DFT results

Task: estimate the HSE06 result for H_{i} in orthorhombic Sb2S3 (remark: a lower state may be missing).
Answer: (+/-) defect level above the top of the valence band 1.32 eV and (+/-) defect level below the bottom of the conduction band 0.52 eV